Computed values

the study of a defect (r2SCAN, against HSE06's band edges) gives interstitial He in X2-Sc2SiO5 (C2/c) a defect's formation energy in mid-gap, under the growth that favours it of 0.75 eV and an interstitial's formation energy in mid-gap, from its element of 0.75 eV.

HSE predicts that RbTe20Y7 (P-1) has a calculated band gap of 0.31 eV.

r²SCAN predicts that C6Hf5O2Ta2 (R-3m) has a density of 12.46 g/cm³, an energy above competing phases of 77 meV/atom, a cohesive energy of 8.08 eV/atom and a states at Fermi level of 0.16 per eV per atom.

HSE predicts that ordered In0.25Ga0.5Al0.25Te (P3m1) has a calculated least direct gap of 1.49 eV and a calculated band gap with spin-orbit coupling of 0.98 eV.